Simulation summary

As2Te3 in R3c was studied in r²SCAN+rVV10, where its density equals 5.23 g/cm3, its E_compound − E_competing phases equals 69 meV/atom and its cohesive energy equals 2.67 eV atom⁻¹. In the lab, As2Te3 (C2/m) shows a cohesive energy of 2.64 eV per atom (heats of formation). In the lab, As2Te3 (monoclinic, C2/m) shows a density of 6.25 g/cm³.
Within r²SCAN, FeCoAl3 in C2/m is found to have a density of 5.38 g/cm3, a cohesive energy of 4.37 eV atom⁻¹ and a DOS at the Fermi level of 0.158 per eV per atom.